We ran r2SCAN-D4/SMD//B3LYP-D4 on OH⁻-mediated Si–O bond scission in aqueous Si(CH2Cl)(CH3)2-OSiH3 (a molecular model of a silylated oxide or low-dielectric-constant film) (microsolvated by 3 extra waters, 1 mol/L etchant, associative route) (remark: this method missed its lab check; the change with temperature is unreliable) and found that its log10 of the reaction rate per bond in 1/s from the Eyring equation at 80 °C with 1 M etchant is 1.9. We ran rev-vdW-DF2 on Ir(CH2CHCH2)(CO)3(ads) on CH2CHCH2-precovered Ir(211) with a CH2CHCH2 areal density of 2.2 × 10^14 cm⁻² (supercell area of 1.82 nm²) (remark: it may split as it lands) and found that its shortest bond from adsorbate Ir to surface Ir is 2.62 Å, its shortest C–Ir bond length between adsorbate and surface is 1.97 Å, its r_max(C–C), adsorbate-internal bonds is 1.50 Å, its longest Ir-C bond length in the adsorbate is 2.18 Å and its longest C-O bond length in the adsorbate is 1.19 Å. We ran rev-vdW-DF2 on r2SCAN+rVV10 geometries on the reaction Si-O + HBr → Si-Br + H-O of one molecule with one Si-O bond in B/P co-doped amorphous silica (3 B and 2 P per 14 Si, Si28B6P4O75 supercell) (lowest of all such bonds tested) (remark: the same calculation in r2SCAN+rVV10 missed its lab check on reaction energies; the glass is a bond-switching model) and found that its overall reaction energy from the free gas molecule and guest-free glass to the product (negative if downhill) is -0.04 eV. When CH2CH2OH(ads) on PF3-precovered Mo(110) with a PF3 areal density of 3.6 × 10^14 cm⁻² (supercell area of 1.12 nm²) is calculated with rev-vdW-DF2, the Bader charge on the adsorbate (net) is -0.39 e, the ΔΦ_ads is -0.30 eV and the wavenumber of the stiffest harmonic adsorbate mode is 3501 1/cm.